{"compound": "diamond cubic Si", "space_group": "Fd-3m", "system": "Zn on Si's site next to interstitial Na, charge -1, atom: Na with 1 Zn at 2.46 Å and 9 Si at 2.54 to 2.81 Å, part of the defect", "method": "r2SCAN ΔSCF", "remark": "such values missed their lab check, which had only other elements; one k-point can split like atoms by about 0.3 eV", "Na 1s XPS chemical shift vs. interstitial Na (q = +1) [eV]": -1.09, "initial-state contribution to the Na 1s core-level shift relative to interstitial Na in charge state +1 [eV]": -1.08, "core-hole screening contribution to the Na 1s binding-energy shift with respect to the sodium interstitial with charge +1 [eV]": -0.01}